Calculated properties

We ran PBEsol ΔSCF on r2SCAN+rVV10 geometries on a surface Zn atom (bonded to 4 O; 1.3 Å below the adsorbate-free surface's top heavy atom; one of 2 alike) beside intact adsorbed N2H4 on hydroxylated w-ZnO(0001) with a bridging OH coverage of 5.6 nm⁻² (surface concentration Γ = 0.92 nm⁻²) (remark: the slab has an unscreened polarization field; the slab's own field lowers the top's lines by roughly 0.2 eV against the substrate's; a bond of the surface opens) and found that its Zn 2p3/2 CLS relative to the substrate component is 0.46 eV.